DFT results

Compound & Case & Method & Remark & Segregation energy from the ninth to the second atomic layer, negative if favourable [eV] \\
\hline
clean Ge(001)-2×1 at an in-plane strain of −3.0% & neutral B atom on Ge's site, surface supercell of 1.20 nm² & HSE06-D3(BJ)//r2SCAN+rVV10 & r2SCAN+rVV10 missed its lab check; includes a rearrangement of the surface & 0.10 \\